First-principles data

r2SCAN predicts that In5Sc3 (No. 65) has a shortest Sc–In bond length of 3.06 angstrom.
r2SCAN gives Ca3P2F (No. 15) a shortest Ca–F bond length of 2.24 angstrom, a distance between nearest phosphorus atoms of 2.31 angstrom and a shortest Ca–P bond length of 2.82 angstrom.
r²SCAN+rVV10 predicts that C12H12Cl4N2O2Pu (No. 2) has a shortest N–H bond length of 1.02 angstrom, a shortest H–C bond length of 1.08 angstrom, a distance between nearest carbon atoms of 1.35 angstrom, a shortest Pu–O bond length of 1.74 angstrom and a shortest H–Cl bond length of 2.45 angstrom.
r²SCAN+U+rVV10 gives KYVCl6 (P-31c) a shortest V–Cl bond length of 2.51 angstrom, a shortest Y–Cl bond length of 2.64 angstrom and a shortest K–Cl bond length of 3.07 angstrom.
r2SCAN predicts that ZnIrZr (No. 63) has a distance between nearest zinc atoms of 2.61 angstrom, a shortest Ir–Zn bond length of 2.64 angstrom and a shortest Zr–Ir bond length of 2.72 angstrom.
r²SCAN+rVV10 gives CH4AgClN2S (No. 61) a shortest N–H bond length of 1.01 angstrom, a shortest C–N bond length of 1.32 angstrom, a shortest C–S bond length of 1.73 angstrom, a shortest H–Cl bond length of 2.30 angstrom and a shortest Ag–S bond length of 2.50 angstrom.
r²SCAN+U gives Co2GeF8 (No. 2) a shortest Ge–F bond length of 1.80 angstrom and a shortest Co–F bond length of 2.00 angstrom.
r²SCAN+rVV10 predicts that K2LaPaS4 (P2/m) has a shortest Pa–S bond length of 2.81 angstrom, a shortest La–S bond length of 2.90 angstrom and a shortest K–S bond length of 3.15 angstrom.